Calculated properties

DFT (r2SCAN) predicts that H interstitial near the nitrided SiO₂–4H-SiC(112̄0) interface (2.1 Å from interface 1 in a-SiO₂, bonded to 1 N for q = +1 and to 1 Si for q = -1) (remark: one site in one model; its depth differs with its charge; the same calculation in HSE06 missed its lab check) has a transition level above valence band of 4H-SiC (+1/-1) of 2.19 eV.